Calculations on interstitial C near the SiO2/4H-SiC interfaces on both polar faces (model 3) (4.8 Å into the amorphous SiO2 from interface 1, the Si face, (0001), of 4H-SiC against SiO2, bonded to 1 O + 1 Si at charge +2, bonded to 1 O + 2 Si at charge -2) with HSE (remark: one site in one model; one charge is only metastable; includes a wider rearrangement of the stack; the defect moves or rebonds away from this site; its depth differs with its charge; this method missed its lab check) yield a 0/-1 trap level above the valence band edge of amorphous SiO2 of 6.06 eV and a separation between the amorphous SiO2 conduction-band edge and the 0/-1 trap level, EC − Et of 1.41 eV.
Calculations on H at an interstitial site near the interface between the MoS2 monolayer and its amorphous SiO2 overlayer (0.4 Å inside 1L MoS2 from interface #2, 1 O neighbours at charge +1, 1 S neighbours at charge -1) with HSE06+D3(BJ) (remark: one site in one model; a metastable level; this method missed its lab check) yield a 0/-1 trap level above the valence band edge of amorphous SiO2 of 4.66 eV and a separation between the amorphous SiO2 conduction-band edge and the 0/-1 trap level, EC − Et of 2.81 eV.
With HSE, we obtain for substitutional zinc (Zn_Si) near the interface in an amorphous SiO2-on-InGaZnO4 stack, both layers amorphous (z = 1.0 Å into a-SiO2 (z = 0 at interface 1), bonding neighbors: 4 O) (remark: one site in one model; includes a wider rearrangement of the stack; involves a charge at which the stack's own anions bond to each other; not converged with the cell's size; this method missed its lab check) a +1/-2 trap level above the valence band edge of amorphous SiO2 of 2.05 eV and a separation between the amorphous SiO2 conduction-band edge and the +1/-2 trap level, EC − Et of 5.42 eV.
With HSE, we obtain for oxygen at an interstitial site near the junction of monoclinic-phase HfO2(001) and amorphous SiO2 (0.3 Å into the monoclinic HfO2 from interface 2, bonded to 2 O at charge +2, bonded to 2 Hf + 1 Si at charge -2) (remark: one site in one model; a metastable level; this method missed its lab check) a -1/-2 trap level above the valence band edge of amorphous SiO2 of 2.82 eV and a separation between the amorphous SiO2 conduction-band edge and the -1/-2 trap level, EC − Et of 4.65 eV.